Relaxed structures from a DFT study of interstitial O near the interface of HfSiO4 on Si(001)

They can include metastable forms and reference structures, such as a clean host or a free molecule. Learned potentials proposed many of the starting structures, and made any amorphous part.

A periodic cell (H4Hf19O89Si123, charge +2), relaxed in r2SCAN:
235
Lattice="10.8885 0 0 0 10.8885 0 -1.2979 0.0441 32.6726" pbc="T T T"
O 9.222 1.442 0.324
Si 4.683 5.778 0.401
Si 5.473 10.094 0.444
Si 2.2 2.742 0.459
Si 7.815 2.124 0.572
Si 7.341 8.606 0.636
Si 10.347 0.257 0.726
Si 2.3 7.763 0.703
Si 10.19 4.684 1.659
Si 3.584 4.167 1.764
Si 6.232 6.922 1.812
Si 6.212 1.131 1.856
O 8.568 4.909 1.862
Si 3.638 9.408 1.852
Si 9.096 9.535 1.887
Si 1.053 1.395 1.973
Si 0.788 6.591 2.103
Si 4.975 2.755 3.099
Si 7.659 5.6 3.097
Si 10.679 2.888 3.205
Si 2.404 10.871 3.222
Si 7.789 0.036 3.278
Si 4.994 8.198 3.323
Si 10.447 8.189 3.282
Si 2.385 5.455 3.366
Si 9.161 1.524 4.505
Si 6.417 4.11 4.46
Si 3.72 1.385 4.575
Si 9.066 6.826 4.591
Si 0.983 9.561 4.576
Si 6.418 9.559 4.632
Si 1.055 4.109 4.73
Si 3.707 6.844 4.696
Si 10.521 0.105 5.878
Si 7.783 2.808 5.899
Si 5.112 5.458 5.941
Si 5.077 0.055 5.967
Si 2.392 2.712 6.016
Si 10.489 5.494 5.954
Si 2.324 8.223 5.989
Si 7.768 8.193 5.988
Si 0.989 1.377 7.341
Si 6.46 1.423 7.287
Si 3.758 4.113 7.318
Si 9.143 4.134 7.317
Si 0.964 6.853 7.315
Si 3.708 9.582 7.335
Si 9.173 9.602 7.259
Si 6.433 6.822 7.352
Si 7.814 0.048 8.637
Si 2.365 5.491 8.637
Si 2.356 0.038 8.713
Si 5.121 2.775 8.67
Si 10.517 2.768 8.676
Si 7.813 5.485 8.713
Si 5.069 8.206 8.694
Si 10.521 8.243 8.65
Si 3.761 1.424 10.022
Si 9.149 1.394 10.026
Si 1.03 4.137 10.014
Si 3.697 6.838 10.042
Si 9.182 6.885 10.032
Si 6.473 9.575 10.027
Si 6.451 4.117 10.072
Si 0.996 9.546 10.055
Si -0.377 0.032 11.373
Si 5.122 0.065 11.379
Si 7.793 2.727 11.421
Si 2.431 2.807 11.374
Si -0.318 5.522 11.36
Si 5.079 5.498 11.403
Si 2.356 8.19 11.43
Si 7.824 8.22 11.415
Si 1.049 1.403 12.627
Si 9.194 4.143 12.659
Si 3.774 9.581 12.713
Si 6.432 1.381 12.844
Si 3.772 4.146 12.821
Si 1.01 6.829 12.822
Si 6.441 6.854 12.759
Si 9.176 9.585 12.796
Si -0.278 2.786 13.927
Si 2.391 0.068 14.002
Si 7.803 5.426 14.041
Si 5.123 8.274 14.131
Si 5.105 2.777 14.237
Si 2.417 5.503 14.199
Si -0.372 8.205 14.161
Si 7.802 10.895 14.208
Si 9.272 1.479 15.298
Si 1.014 4.06 15.417
Si 9.047 6.847 15.424
Si 1.104 9.592 15.403
Si 3.629 1.404 15.498
Si 3.818 6.898 15.537
Si 6.559 4.099 15.581
Si 6.484 9.516 15.676
Si -0.17 0.226 16.611
Si -0.534 5.333 16.58
Si 5.583 5.907 16.713
Si 8.323 3 16.807
Si 2.708 8.557 16.808
Si 4.871 10.818 16.813
Si 1.982 2.468 16.881
Si 7.29 7.567 16.883
O 9.32 4.244 17.253
O 0.867 1.302 17.37
O 3.819 9.672 17.518
H 9.939 10.378 17.636
O 0.297 6.213 17.663
O 5.353 0.835 18.099
O 8.192 2.085 18.125
H 5.201 5.555 18.101
O 2.064 8.23 18.279
O 2.369 2.998 18.362
O 7.627 7.559 18.495
Hf 0.594 7.178 19.306
O 3.165 0.663 19.632
Si 4.799 1.015 19.603
O 9.929 8.583 19.777
O -0.297 0.478 19.858
Hf 3.201 9.431 19.861
Hf 8.851 1.757 19.964
Hf 1.538 2.121 19.98
O 9.824 5.9 20.011
O -0.115 3.268 20.143
O 4.168 7.752 20.057
O 5.116 2.462 20.226
O 4.354 5.067 20.219
O 7.533 0.411 20.319
O 1.962 6.263 20.312
Hf 8.274 7.314 20.336
O 1.287 9.237 20.352
O 8.331 3.662 20.5
Si -0.211 9.864 20.512
O 5.224 10.548 20.463
Si 9.734 4.405 20.731
Si 3.536 6.389 20.704
Si 4.269 3.647 20.985
O 2.733 3.185 21.091
O 7.636 9 21.267
Si 6.642 10.365 21.427
O 7.087 6.252 21.662
O 1.426 0.974 21.909
O 9.336 1.687 22.145
O 3.197 9.757 22.055
O -0.603 9.929 22.081
O -0.87 4.743 22.299
O 3.661 6.591 22.288
O 9.339 7.372 22.375
O 4.951 3.926 22.468
O 5.765 9.229 22.591
Si 2.711 0.297 22.713
O 6.929 0.532 22.677
O 3.919 1.319 22.922
Si 8.019 1.643 23.149
Si 9.721 6.039 23.233
Hf 7.387 8.013 23.177
Hf -0.147 0.423 23.308
Hf 6.588 5.089 23.297
Hf 4.159 8.195 23.307
O 7.216 3.029 23.422
O 5.779 6.954 23.895
O 2.125 7.974 24.032
Hf 4.809 2.615 24.106
O 8.304 5.861 24.053
O 1.897 10.902 24.104
O 0.109 6.153 24.208
O 8.921 0.985 24.38
O 7.873 9.113 24.68
Si 1.415 6.784 24.902
O -0.181 10.019 24.956
O 5.795 1.261 25.099
O 5.78 4.399 25.231
O 2.558 5.665 25.242
O 4.016 9.217 25.179
O 3.259 3.116 25.253
Hf 1.773 9.418 25.683
Hf 8.908 10.292 25.782
Si 2.724 4.338 26.157
O 1.031 7.655 26.217
Si 5.989 1.066 26.658
Si 4.588 9.261 26.694
O 1.263 4.159 26.879
O 7.514 0.592 26.991
O -0.98 1.161 26.98
O 5.75 8.188 27.067
O 5.081 10.73 27.144
Hf 5.851 4.395 27.202
O 1.302 10.594 27.23
O 5.82 2.466 27.438
O 9.062 9.141 27.395
O 3.755 4.505 27.456
O 3.247 9.03 27.564
Si 0.304 0.747 27.817
O 7.718 4.701 28.007
O 1.258 1.959 28.421
O 5.273 6.13 28.606
Si 5.892 7.639 28.606
Hf 8.509 1.035 28.697
Hf 0.837 4.049 28.728
O -1.097 3.185 28.865
Si 8.572 8.84 28.887
Si 8.938 4.572 29
O -0.688 5.609 28.98
O 7.475 7.634 29
O -0.505 0.258 29.178
O 3.635 0.783 29.154
O 1.853 5.71 29.531
O 7.947 10.215 29.488
Si 2.397 1.637 29.632
O 5.013 8.526 29.617
Hf 3.425 9.695 29.61
O 5.586 3.922 29.748
Hf 3.852 5.006 29.703
O -0.978 8.448 29.78
O 2.585 3.257 29.899
O 7.446 2.071 29.996
O 1.671 8.74 29.957
Hf 0.421 7.035 30.283
Si 6.834 3.403 30.584
O 8.292 4.428 30.649
O 1.59 0.657 30.65
Hf 0.205 10.088 30.772
O 3.977 5.416 31.603
O -0.595 5.91 31.586
O 3.798 10.162 31.558
H 6.444 8.246 31.934
O -0.18 3.393 31.963
O 0.285 8.399 32.031
O -1.117 10.809 32.007
O 6.352 3.318 32.141
Si 9.559 4.572 32.05
H 1.937 2.035 32.398
O 2.107 6.802 32.643

A periodic cell (H4Hf19O89Si123, net moment 2 μB), relaxed in r2SCAN:
235
Lattice="10.8885 0 0 0 10.8885 0 -1.2979 0.0441 32.6726" pbc="T T T"
O 9.293 1.45 0.134
O 1.116 4.044 0.223
O 3.547 6.664 0.213
O 5.085 2.343 0.326
Si 4.875 5.7 0.378
Si 5.636 10.166 0.409
Si 0.17 5.337 0.49
Si 8.15 2.53 0.604
Si 2.127 2.84 0.647
Si 7.418 8.586 0.639
Si 10.35 0.335 0.703
Si 2.569 7.882 0.752
Si 4.282 3.524 1.215
Si 6.166 1.465 1.315
Si 9.302 4.211 1.774
Si 6.421 6.833 1.821
Si 3.848 9.508 1.851
Si 9.128 9.596 1.887
Si 1.009 1.404 2.079
Si 1.036 6.808 2.093
Si 7.853 5.482 3.13
Si 5.207 2.65 3.227
Si 2.461 10.874 3.225
Si 7.833 0.031 3.319
Si 10.551 2.855 3.307
Si 5.108 8.139 3.288
Si 10.496 8.231 3.263
Si 2.371 5.483 3.438
Si 6.533 4.096 4.541
Si 3.772 1.377 4.596
Si 9.184 1.445 4.617
Si 9.155 6.831 4.587
Si 1.056 9.549 4.588
Si 6.456 9.547 4.629
Si 1.037 4.093 4.719
Si 3.796 6.816 4.693
Si 10.585 0.05 5.935
Si 5.11 0.026 5.985
Si 2.419 2.712 6.002
Si 7.845 2.775 5.988
Si 5.178 5.432 5.966
Si 10.535 5.499 5.985
Si 2.393 8.196 5.99
Si 7.831 8.184 5.981
Si 6.486 1.393 7.323
Si 3.792 4.095 7.321
Si 1.027 6.839 7.332
Si 9.223 9.564 7.292
Si 1.043 1.371 7.359
Si 9.205 4.121 7.362
Si 6.491 6.813 7.361
Si 3.758 9.558 7.359
Si 2.4 0.019 8.729
Si 7.856 0.021 8.658
Si -0.314 2.751 8.708
Si 5.144 2.751 8.687
Si 2.414 5.47 8.655
Si 7.857 5.471 8.735
Si -0.319 8.21 8.676
Si 5.121 8.184 8.711
Si 3.797 1.403 10.046
Si 9.187 1.377 10.042
Si 1.079 4.121 10.04
Si 6.515 9.554 10.049
Si 6.48 4.098 10.081
Si 3.743 6.819 10.058
Si 9.226 6.859 10.057
Si 1.035 9.532 10.071
Si 5.159 0.042 11.397
Si 7.824 2.708 11.432
Si 2.469 2.785 11.398
Si -0.279 5.497 11.384
Si 5.114 5.476 11.421
Si 2.394 8.171 11.443
Si 7.862 8.196 11.435
Si -0.343 10.9 11.389
Si 1.08 1.383 12.641
Si 9.223 4.121 12.674
Si 3.807 9.56 12.729
Si 3.807 4.126 12.841
Si 1.044 6.811 12.837
Si 6.472 6.834 12.776
Si 9.209 9.564 12.813
Si 6.464 1.362 12.858
Si -0.25 2.762 13.938
Si 2.418 0.046 14.014
Si 7.832 5.405 14.055
Si 5.148 8.25 14.149
Si 2.446 5.481 14.215
Si -0.343 8.181 14.177
Si 7.828 10.872 14.22
Si 5.133 2.753 14.254
Si 9.298 1.457 15.304
Si 1.035 4.041 15.429
Si 9.069 6.827 15.441
Si 1.131 9.571 15.415
Si 3.648 1.384 15.513
Si 6.584 4.08 15.592
Si 3.839 6.876 15.558
Si 6.505 9.499 15.689
Si -0.149 0.203 16.618
Si -0.514 5.311 16.593
Si 5.606 5.884 16.726
Si 8.344 2.975 16.808
Si 2.723 8.533 16.828
Si 4.884 10.794 16.825
Si 1.998 2.449 16.895
Si 7.306 7.552 16.895
O 9.345 4.214 17.262
O 0.882 1.281 17.379
O 3.838 9.645 17.527
H 9.959 10.347 17.635
O 0.314 6.194 17.674
O 5.353 0.82 18.108
O 8.198 2.046 18.111
H 5.232 5.532 18.117
O 2.065 8.214 18.292
O 2.37 2.985 18.375
O 7.621 7.55 18.506
Hf 0.576 7.171 19.32
O 3.149 0.646 19.621
Si 4.782 1.001 19.606
O -0.31 0.457 19.846
O 9.911 8.573 19.775
Hf 3.191 9.419 19.897
Hf 8.84 1.727 19.965
Hf 1.514 2.1 19.989
O 9.807 5.89 20.007
O -0.118 3.267 20.148
O 4.151 7.735 20.088
O 5.09 2.452 20.22
O 4.33 5.049 20.239
O 7.511 0.392 20.304
O 1.941 6.252 20.326
Hf 8.24 7.3 20.367
O 1.268 9.216 20.354
O 8.32 3.642 20.455
Si -0.23 9.848 20.518
O 5.203 10.541 20.473
Si 9.711 4.394 20.723
Si 3.513 6.37 20.733
Si 4.244 3.624 20.999
O 2.704 3.173 21.095
O 7.606 8.997 21.277
Si 6.624 10.368 21.445
O 7.047 6.233 21.649
O 1.394 0.952 21.893
O 9.342 1.665 22.112
O 3.173 9.76 22.052
O -0.624 9.91 22.08
O 9.961 4.736 22.296
O 3.626 6.566 22.313
O 9.3 7.367 22.346
O 4.915 3.884 22.484
O 5.744 9.251 22.607
Si 2.676 0.296 22.718
O 6.925 0.573 22.657
O 3.855 1.345 22.909
Si 8.029 1.672 23.129
Si 9.667 6.041 23.222
Hf 7.357 8.013 23.203
Hf -0.172 0.401 23.324
Hf 6.56 5.047 23.314
Hf 4.138 8.193 23.317
O 7.343 3.115 23.365
O 5.745 6.971 23.896
O 2.093 7.995 24.021
O 8.253 5.908 24.052
O 1.865 10.906 24.108
Hf 4.605 2.676 24.178
O 0.051 6.188 24.181
O 8.917 1.002 24.361
O 7.859 9.145 24.669
Si 1.356 6.816 24.877
O 5.724 1.317 25.005
O -0.217 10.027 24.963
O 5.634 4.391 25.144
O 3.994 9.229 25.137
O 2.454 5.656 25.193
O 3.039 3.104 25.301
Hf 1.762 9.429 25.73
Hf 8.882 10.325 25.809
Si 2.554 4.377 26.182
O 0.98 7.672 26.2
Si 5.938 1.109 26.571
Si 4.558 9.283 26.659
O 7.467 0.679 26.925
O 1.1 4.249 26.913
O -1.022 1.164 26.971
O 5.702 8.197 27.024
O 5.064 10.752 27.055
Hf 5.753 4.436 27.179
O 5.657 2.507 27.294
O 1.217 10.597 27.251
O 3.616 4.604 27.416
O 9.013 9.187 27.423
O 3.187 9.086 27.484
O 7.684 4.726 27.655
Si 0.237 0.762 27.851
O 1.178 1.996 28.412
O 5.227 6.149 28.562
Si 5.83 7.66 28.576
Hf 8.433 1.101 28.683
O 9.614 3.226 28.849
Hf 0.649 4.08 28.764
Si 8.701 4.627 28.91
Si 8.49 8.902 28.918
O -0.867 5.631 29.008
O 7.406 7.686 28.981
O 3.598 0.827 29.069
O -0.57 0.314 29.223
O 5.304 3.838 29.526
O 4.915 8.556 29.537
O 7.85 10.277 29.475
Si 2.374 1.682 29.589
Hf 3.722 5.061 29.646
O 1.648 5.702 29.634
Hf 3.34 9.749 29.63
O 7.23 2.117 29.782
O -1.083 8.515 29.849
O 2.467 3.302 29.887
O 1.595 8.74 29.868
O 7.778 4.623 30.245
Si 6.621 3.467 30.395
Hf 0.192 7.006 30.374
O 1.641 0.608 30.581
Hf 0.225 10.078 30.758
O 4.049 5.565 31.487
O 3.818 10.108 31.546
O -0.968 6.137 31.72
O 6.266 3.33 31.946
H 6.587 8.211 31.961
O 0.498 8.387 32.047
H 1.096 2.171 32.056
O -1.007 10.735 32.098

A periodic cell (H4Hf19O89Si123, charge +2), relaxed in r2SCAN:
235
Lattice="10.8885 0 0 0 10.8885 0 -1.2979 0.0441 32.6726" pbc="T T T"
O 1.265 3.923 0.073
O 3.64 6.787 0.121
O 9.208 1.44 0.174
Si 0.395 5.274 0.412
Si 4.867 5.722 0.431
Si 8.34 2.777 0.484
Si 5.607 10.17 0.456
Si 7.431 8.604 0.617
Si 10.333 0.357 0.684
Si 2.607 7.926 0.713
Si 2.314 2.845 0.754
O 6.996 2.385 1.273
Si 9.505 4.278 1.759
Si 6.474 6.825 1.802
Si 6.272 1.087 1.948
Si 3.872 4.095 1.924
Si 3.862 9.484 1.925
Si 9.181 9.549 1.868
Si 1.048 1.387 2.047
Si 1.165 6.747 2.071
Si 7.901 5.432 3.087
Si 10.546 8.136 3.212
Si 5.051 2.589 3.308
Si 10.612 2.826 3.304
Si 5.137 8.079 3.308
Si 2.442 10.84 3.254
Si 7.848 10.828 3.322
Si 2.516 5.381 3.383
Si 6.545 4.019 4.496
Si 9.202 1.404 4.589
Si 9.174 6.779 4.567
Si 1.052 9.482 4.579
Si 3.693 1.322 4.699
Si 1.083 4.08 4.713
Si 3.814 6.779 4.715
Si 6.481 9.475 4.66
Si 10.591 10.889 5.923
Si 7.866 2.728 5.972
Si 5.214 5.372 5.955
Si 10.564 5.462 5.974
Si 7.858 8.115 5.993
Si 2.41 8.158 5.997
Si 5.122 10.858 6
Si 2.386 2.685 6.07
Si 6.493 1.364 7.312
Si 3.807 4.068 7.326
Si 9.216 4.089 7.339
Si 1.032 6.813 7.331
Si 9.224 9.529 7.286
Si 1.011 1.326 7.376
Si 6.503 6.762 7.356
Si 3.759 9.519 7.367
Si -0.327 2.713 8.723
Si 5.157 2.714 8.694
Si 2.428 5.443 8.662
Si 7.873 5.425 8.738
Si 5.131 8.138 8.714
Si -0.309 8.18 8.684
Si 2.406 10.875 8.737
Si 7.86 10.874 8.659
Si 3.793 1.378 10.042
Si 9.172 1.351 10.045
Si 1.076 4.095 10.027
Si 9.223 6.834 10.049
Si 6.509 9.527 10.039
Si 6.484 4.074 10.077
Si 3.743 6.798 10.06
Si 1.035 9.509 10.07
Si 5.156 0.015 11.404
Si 7.821 2.682 11.445
Si 2.471 2.764 11.405
Si 5.12 5.45 11.429
Si -0.273 5.47 11.386
Si 7.862 8.171 11.438
Si -0.344 10.875 11.398
Si 2.399 8.15 11.454
Si 1.074 1.367 12.635
Si 9.217 4.108 12.666
Si 3.802 9.544 12.732
Si 3.804 4.111 12.837
Si 1.043 6.792 12.83
Si 6.463 6.824 12.773
Si 9.201 9.542 12.806
Si 6.454 1.345 12.854
Si 2.414 0.036 14.031
Si -0.256 2.748 13.956
Si 7.835 5.391 14.068
Si 2.452 5.471 14.223
Si -0.342 8.161 14.179
Si 5.143 8.231 14.166
Si 7.822 10.854 14.218
Si 5.132 2.741 14.262
Si 9.286 1.432 15.297
Si 1.043 4.03 15.418
Si 9.068 6.82 15.437
Si 1.122 9.55 15.407
Si 3.65 1.383 15.506
Si 6.582 4.071 15.591
Si 3.832 6.863 15.572
Si 6.508 9.486 15.682
Si -0.166 0.175 16.617
Si -0.5 5.307 16.615
Si 5.601 5.865 16.742
Si 8.35 2.957 16.823
Si 2.716 8.534 16.847
Si 4.887 10.791 16.834
Si 1.989 2.433 16.909
Si 7.308 7.536 16.913
O 9.357 4.197 17.242
O 0.877 1.259 17.327
O 3.838 9.645 17.492
H 9.951 10.329 17.645
O 0.324 6.198 17.672
O 5.364 0.81 18.107
O 8.21 2.031 18.115
H 5.228 5.501 18.129
O 2.044 8.235 18.293
O 2.355 2.97 18.376
O 7.631 7.55 18.506
Hf 0.587 7.177 19.34
O 3.162 0.652 19.618
Si 4.796 1.008 19.611
O -0.289 0.46 19.848
O 9.922 8.583 19.775
Hf 8.859 1.726 19.988
Hf 1.535 2.118 20.044
O 9.822 5.894 20.005
O 4.167 7.751 20.035
Hf 3.202 9.44 19.97
O 5.106 2.467 20.198
O -0.096 3.277 20.16
O 4.358 5.069 20.223
O 7.521 0.398 20.309
O 1.968 6.263 20.32
O 8.339 3.647 20.45
Hf 8.257 7.307 20.384
O 1.275 9.204 20.384
Si -0.22 9.852 20.529
O 5.213 10.555 20.487
Si 9.726 4.402 20.731
Si 3.546 6.394 20.713
Si 4.28 3.647 20.991
O 2.737 3.203 21.105
O 7.617 9.004 21.282
Si 6.637 10.376 21.459
O 7.068 6.245 21.653
O 1.419 0.961 21.901
O 9.359 1.675 22.113
O 3.191 9.774 22.073
O -0.617 9.927 22.088
O 9.979 4.748 22.301
O 3.668 6.613 22.288
O 9.327 7.377 22.338
O 4.958 3.904 22.469
O 5.758 9.261 22.62
Si 2.7 0.315 22.738
O 6.942 0.584 22.664
O 3.881 1.362 22.894
Si 8.05 1.679 23.137
Si 9.7 6.059 23.226
Hf 7.38 8.018 23.209
Hf -0.152 0.409 23.338
Hf 6.598 5.052 23.325
O 7.375 3.126 23.375
Hf 4.173 8.195 23.358
O 5.772 6.979 23.915
O 2.117 8.027 24.017
O 1.887 0.046 24.124
O 8.284 5.934 24.053
Hf 4.628 2.699 24.162
O 0.089 6.21 24.177
O 8.941 1 24.36
O 7.876 9.146 24.674
Si 1.397 6.837 24.872
O 5.743 1.344 24.991
O -0.19 10.023 24.962
O 5.647 4.415 25.129
O 2.521 5.694 25.163
O 4.002 9.246 25.18
O 3.074 3.129 25.293
Hf 1.782 9.448 25.738
Hf 8.905 10.318 25.806
Si 2.606 4.416 26.157
O 1.033 7.679 26.209
Si 5.969 1.147 26.555
Si 4.574 9.344 26.698
O 7.484 0.661 26.898
O -1.006 1.195 26.936
O 1.139 4.306 26.86
O 5.731 8.281 27.081
O 5.049 10.832 27.063
Hf 5.784 4.492 27.16
O 1.238 10.632 27.247
O 5.768 2.559 27.277
O 3.653 4.632 27.411
O 9.039 9.201 27.431
O 3.217 9.135 27.545
O 7.722 4.862 27.561
Si 0.257 0.812 27.817
O 1.198 2.052 28.371
Hf 8.456 1.136 28.634
O 5.219 6.221 28.602
Si 5.844 7.722 28.625
O 9.668 3.352 28.734
Hf 0.696 4.157 28.707
Si 8.771 4.76 28.787
O -0.79 5.756 28.919
Si 8.507 8.946 28.926
O 7.422 7.734 29.026
O 3.598 0.868 29.095
O -0.553 0.376 29.193
O 5.378 3.9 29.463
O 7.868 10.334 29.46
Si 2.361 1.733 29.568
O 1.724 5.778 29.587
O 4.947 8.621 29.61
Hf 3.367 9.799 29.646
Hf 3.755 5.08 29.663
O 7.338 2.213 29.762
O 2.486 3.347 29.864
O -1.062 8.577 29.86
O 1.612 8.803 29.885
O 7.861 4.761 30.13
Si 6.731 3.592 30.294
Hf 0.269 7.081 30.303
O 1.603 0.716 30.596
Hf 0.217 10.152 30.746
O 4.01 5.364 31.584
O 3.79 10.221 31.599
O -0.79 6.111 31.672
O 6.414 3.515 31.853
H 6.556 8.237 31.924
O 0.498 8.475 32.063
O -1.049 10.813 32.05
H 1.723 2.169 32.351

A periodic cell (H4Hf19O89Si123, charge +2), relaxed in r2SCAN:
235
Lattice="10.8885 0 0 0 10.8885 0 -1.2979 0.0441 32.6726" pbc="T T T"
O 1.256 3.99 0.085
O 3.66 6.819 0.121
O 9.235 1.451 0.16
Si 7.838 2.248 0.407
Si 4.889 5.757 0.435
Si 5.599 10.149 0.443
Si 0.303 5.273 0.484
Si 7.466 8.632 0.618
Si 10.352 0.36 0.672
Si 2.32 2.912 0.742
Si 2.584 7.913 0.724
O 8.179 3.688 1.056
Si 6.412 1.103 1.789
Si 9.423 4.394 1.845
Si 6.506 6.872 1.816
Si 3.895 4.154 1.909
Si 3.845 9.501 1.884
Si 9.216 9.573 1.877
Si 1.062 1.432 2.016
Si 1.161 6.744 2.111
Si 5.251 2.695 3.145
Si 2.501 0.031 3.223
Si 7.973 5.629 3.218
Si 10.608 8.209 3.236
Si 7.885 0.013 3.286
Si 10.626 2.865 3.288
Si 5.17 8.154 3.295
Si 2.574 5.441 3.401
Si 6.626 4.116 4.494
Si 3.846 1.421 4.572
Si 9.245 1.452 4.585
Si 6.531 9.548 4.64
Si 1.122 9.567 4.572
Si 1.115 4.132 4.686
Si 3.87 6.846 4.718
Si 9.256 6.926 4.664
Si 10.642 0.064 5.92
Si 5.174 0.05 5.967
Si 2.486 2.736 5.99
Si 7.916 2.791 5.965
Si 5.271 5.441 5.956
Si 10.626 5.52 5.989
Si 2.461 8.224 5.994
Si 7.894 8.232 6.035
Si 1.099 1.393 7.33
Si 6.543 1.425 7.301
Si 3.855 4.127 7.302
Si 9.269 4.145 7.338
Si 1.093 6.874 7.336
Si 3.816 9.591 7.344
Si 9.281 9.615 7.312
Si 6.559 6.826 7.363
Si 2.456 0.043 8.725
Si 7.906 0.061 8.67
Si -0.255 2.767 8.699
Si 5.2 2.772 8.683
Si 2.483 5.497 8.657
Si 7.923 5.481 8.738
Si -0.263 8.235 8.685
Si 5.178 8.204 8.707
Si 3.842 1.428 10.031
Si 9.236 1.414 10.038
Si 1.13 4.146 10.019
Si 9.274 6.884 10.05
Si 6.56 9.581 10.036
Si 6.53 4.125 10.071
Si 3.795 6.853 10.053
Si 1.087 9.561 10.063
Si -0.301 0.032 11.394
Si 5.199 0.061 11.401
Si 7.87 2.732 11.44
Si 2.512 2.809 11.401
Si -0.229 5.516 11.382
Si 5.163 5.497 11.427
Si 7.903 8.215 11.435
Si 2.443 8.197 11.451
Si 1.12 1.404 12.631
Si 9.262 4.154 12.664
Si 3.847 9.585 12.73
Si 6.5 1.386 12.847
Si 3.846 4.15 12.832
Si 1.086 6.832 12.826
Si 6.505 6.867 12.772
Si 9.243 9.582 12.801
Si 2.451 0.069 14.033
Si -0.219 2.783 13.951
Si 7.871 5.427 14.066
Si 2.485 5.503 14.221
Si -0.307 8.194 14.177
Si 5.179 8.267 14.17
Si 7.856 10.885 14.216
Si 5.168 2.772 14.259
Si 9.324 1.461 15.286
Si 1.079 4.056 15.418
Si 9.1 6.853 15.434
Si 1.158 9.579 15.404
Si 3.684 1.413 15.51
Si 6.617 4.099 15.584
Si 3.864 6.891 15.568
Si 6.542 9.519 15.688
Si -0.136 0.2 16.612
Si -0.478 5.326 16.608
Si 5.628 5.887 16.739
Si 8.378 2.973 16.819
Si 4.91 10.813 16.844
Si 2.016 2.457 16.919
Si 7.333 7.558 16.913
Si 2.738 8.551 16.852
O 9.384 4.214 17.237
O 0.901 1.283 17.332
O 3.864 9.658 17.49
H 9.974 10.344 17.628
O 0.343 6.218 17.664
O 5.367 0.832 18.124
O 8.229 2.033 18.098
H 5.254 5.523 18.126
O 2.061 8.246 18.295
O 2.376 2.983 18.39
O 7.638 7.551 18.507
Hf 0.589 7.179 19.343
O 3.153 0.643 19.621
Si 4.786 1.004 19.627
O -0.3 0.444 19.84
O 9.913 8.568 19.775
Hf 8.849 1.709 19.982
Hf 1.528 2.109 20.041
O 9.823 5.882 19.998
Hf 3.202 9.428 19.981
O 4.163 7.735 20.052
O 5.093 2.45 20.244
O -0.106 3.262 20.152
O 7.509 0.381 20.299
O 4.359 5.044 20.256
O 1.968 6.246 20.306
O 8.33 3.634 20.431
Hf 8.245 7.281 20.391
O 1.267 9.189 20.384
Si -0.231 9.839 20.526
O 5.2 10.537 20.484
Si 9.716 4.388 20.721
Si 3.54 6.373 20.721
Si 4.26 3.626 21.035
O 2.711 3.195 21.117
O 7.6 8.982 21.277
Si 6.627 10.356 21.453
O 7.047 6.22 21.658
O 1.399 0.947 21.894
O 9.341 1.661 22.103
O 3.179 9.77 22.077
O -0.634 9.91 22.083
O 9.953 4.728 22.295
O 3.636 6.593 22.297
O 9.301 7.355 22.336
O 4.913 3.877 22.524
O 5.738 9.237 22.614
Si 2.681 0.311 22.738
O 6.929 0.564 22.656
O 3.84 1.377 22.911
Si 8.033 1.662 23.129
Si 9.662 6.033 23.223
Hf 7.347 7.988 23.202
Hf -0.169 0.389 23.334
O 7.364 3.107 23.382
Hf 6.559 5.018 23.351
Hf 4.151 8.176 23.357
O 5.739 6.956 23.916
O 2.096 7.983 24.025
O 8.251 5.911 24.056
O 1.863 10.909 24.116
Hf 4.565 2.679 24.242
O 0.042 6.192 24.179
O 8.924 0.98 24.349
O 7.844 9.12 24.664
Si 1.344 6.812 24.883
O 5.651 1.241 24.983
O -0.216 9.996 24.952
O 5.619 4.384 25.158
O 2.425 5.642 25.202
O 3.984 9.205 25.188
O 2.989 3.099 25.356
Hf 1.769 9.417 25.72
Hf 8.876 10.296 25.785
Si 2.497 4.384 26.217
O 0.975 7.672 26.206
Si 5.909 1.074 26.551
Si 4.551 9.251 26.711
O 7.46 0.678 26.864
O -1.01 1.149 26.923
O 1.04 4.278 26.953
O 5.677 8.146 27.078
O 5.082 10.712 27.113
O 5.562 2.491 27.204
Hf 5.684 4.416 27.222
O 1.292 10.662 27.184
O 3.56 4.641 27.447
O 8.978 9.181 27.417
O 3.186 9.064 27.549
Si 0.26 0.763 27.795
O 7.589 4.67 27.813
O 1.143 2.012 28.41
Hf 8.455 1.04 28.611
Si 5.814 7.646 28.641
O 5.173 6.153 28.676
Hf 0.574 4.07 28.798
O 9.553 3.132 28.922
Si 8.478 8.877 28.917
O 7.399 7.658 29.016
O -0.533 0.24 29.144
O 3.534 0.842 29.103
Si 8.597 4.499 29.069
O -0.98 5.531 29.164
O 5.179 3.785 29.425
O 7.077 2.003 29.51
O 7.867 10.253 29.491
Si 2.309 1.703 29.61
O 1.596 5.718 29.639
O 4.941 8.582 29.609
Hf 3.36 9.76 29.641
Hf 3.651 5.066 29.684
O -1.077 8.488 29.824
O 2.389 3.32 29.915
O 1.616 8.779 29.92
Si 6.426 3.227 30.287
O 7.639 4.352 30.4
Hf 0.158 7.008 30.397
O 1.557 0.703 30.655
Hf 0.217 10.105 30.738
O 4.015 5.369 31.59
O 3.814 10.216 31.58
O 5.834 2.696 31.684
O -0.969 6.153 31.771
H 6.602 8.261 31.93
O -1.054 10.786 32.038
O 0.443 8.415 32.071
H 1.734 2.263 32.327
